Formula; Symmetry; System; Theory; Remark; Result; experiment
MgHgSe₁₀; C2/m; -; MACE-MPA-0 (machine-learned potential); doubtful: it includes the strain energy of another functional's geometry; formation energy 0.0 eV per atom; -
Al₄AsSb₃; I4̄2m; +2.4% (001) biaxial strain; PBE0@PBE; -; computed smallest direct gap 1.966 eV; -
ScInN₂; P4/mmm; -; GW (G0W0 from PBE); -; computed smallest direct gap 1.530 eV; -
ReO3; P6322; -1.5% biaxial strain in the (0001) plane; PBE; -; lowest optical phonon at the zone centre (negative if imaginary) 200.9 cm⁻¹; -
AgCu3O2; Cmce; +1% biaxial strain in the (001) plane; LDA; -; volume 13 Å³ per atom; -
K4Br3Cl; Im-3m; -; MACE-MPA-0 (machine-learned potential); without LO-TO splitting; highest zone-center phonon 118 cm⁻¹; -
tetragonal Mn2Sb; P4/nmm; -0.8% biaxial strain in the (001) plane; LDA; -; magnetic moment 0.0 μB per atom; unstrained Mn2Sb (P4/nmm): saturation moment per atom 0.627 μB (0 K, absolute saturation)
CoWP; Pnma; under +1.5% shear between [100] and [010]; PBE; -; "mean distance to the nearest neighbour 2.251 Å; shortest distance from W to its first shell of neighbours 2.383 Å; longest distance from W to its first shell of neighbours 3.094 Å"; -
Sn₂Si₄CGe₅; P1; under +4.5% shear between [001] and [010]; r2SCAN; -; "energy relative to the unstrained cell 7.643 meV/atom; shear stress 2.570 GPa"; -
LiAg₂; P6̄2m; uniaxial strain ∥ [11̄00]: -1.2%; PBE; -; mean transverse strain 0.363 %; -
WReSe₄; -; two-dimensional crystal; WC; -; density of states within about 0.2 eV of the Fermi level 0.377 states/eV per atom; -
LiAg2Sb; Fm-3m; -; SevenNet-l3i5 (machine-learned potential); -; volume 20 Å³ per atom; -
MgHgS₂; R3m; -; vdW-DF-cx; -; "hole mass (harmonic mean over directions) 0.275 m_e; shear modulus (Hill average) 13.20 GPa; Young's modulus (Hill average) 36.76 GPa; elastic constant C11 82.36 GPa; elastic constant C12 50.98 GPa"; -
Ta2Mo2CN3; P4/mmm; at 8 GPa; r2SCAN; -; "lattice constant a 4.364 Å; lattice constant c 4.327 Å; density 12.25 g/cm³; mean distance to the nearest neighbour 2.164 Å"; -
Ti₄AlC₂As; P6̄m2; -; r2SCAN; -; volume 14 Å³ per atom; -
ScZnTlC₂; P4̄m2; -; PBE; -; volume 17 Å³ per atom; -